| formula | space group | system | theory | remark | calculated band gap [eV] |
|---|---|---|---|---|---|
| orthorhombic LaSmRh₄Si₄ | Cmmm | -0.5% biaxial strain in the (010) plane | HSE06 hybrid DFT | doubtful | 0.00 |
| cubic BaSrPbRuO₆ | F4̄3m | - | HSE06 hybrid DFT | not the ground state | 0.00 |
| monoclinic In₂ZrSe₃ | P2₁/m | +2.4% biaxial strain in the (010) plane | rev-vdW-DF2 | doubtful: the gap is so narrow that the bands may be crossed or inverted | 0.03 |
| tetragonal Co₂HfSi₂ | I4/mmm | +3% uniaxial strain along [110] | MVS | - | 0.00 |
| trigonal BaAl₂Zr₂O₈ | P3̄ | - | revPBE0 | - | 6.72 |
| tetragonal GeSn₄S₂Te₃ | I4/mmm | - | HSEsol | - | 0.00 |
| tetragonal La₂Fe₂O₃S₂ | I4/mmm | spins ferromagnetic | AM05 | - | 0.00 |
| tetragonal Ti₂Rh₂CoCuAl₂ | P4̄m2 | - | HSE06 hybrid DFT | - | 0.00 |
| tetragonal BaPbAl₄S₈ | P422 | - | AM05 | - | 3.06 |
| Ti4CrN4 | I4/m | +3.6% biaxial strain in the (001) plane | HSE06 hybrid DFT | - | 0.00 |
| Cd2Zn3Se3Te2 | R3m | - | r2SCAN meta-GGA | - | 0.38 |
| Hf4MoN4 | I4/m | - | HSE06 hybrid DFT | - | 0.00 |
| PbRu2S6 | P-31m | at 4 GPa | DFT (PBEsol) | - | 0.00 |
| tetragonal MoNi₅Al₄ | P4/mmm | - | AM05 | - | 0.00 |
| tetragonal Hg₂Cd₂S₃Se | P4/mmm | - | DFT (PBEsol) | - | 0.00 |
| hexagonal RuAl₃ | P6₃/mmc | - | HSE06 hybrid DFT | - | 0.00 |